First-principles data

EAM (force field) predicts that Fe2Au3Ni3 (P-4m2) has a C44 of 58.27 GPa, a Poisson's ratio (Voigt–Reuss–Hill average) of 0.376, a speed of sound (longitudinal, polycrystalline) of 3.699 km s⁻¹, a transverse acoustic velocity v_T in polycrystalline form of 1.649 km s⁻¹ and a Θ_D (elastic) of 233.2 K. DFT-r2SCAN gives tetragonal InAgHf2O6 (I-42m) an enthalpy of formation of -2.7 eV/atom.